| crystal | space group | case | theory | remark | result |
|---|---|---|---|---|---|
| SrCaMgAsSb | Cmc21 | (100) surface, 4.5 Å film | HSE06 | - | calculated lowest direct bandgap 0.954 eV |
| MoCoNi2Si5 | I-4m2 | - | HSE06 | doubtful: it includes the strain energy of another functional's geometry | formation energy from the elements -0.24 eV per atom |